| crystal | symmetry | case | method | result |
|---|---|---|---|---|
| Sm-type elemental lithium | - | - | r²SCAN, with independent particles | 365 nm k value of the film 1.63; index of refraction of the film at 365 nm 0.16 |
| Al3 Ru2 | I4/mmm | - | r²SCAN | average volume per atom 13.5 Å^3/atom |
| Au2 Ca1 | Imma | (031) facet | r²SCAN | surface energy σ 0.86 J m-2 |
| Pr3AsSe2 | P-3m1 | (01-13) surface | r²SCAN | surface energy σ 0.76 J m-2 |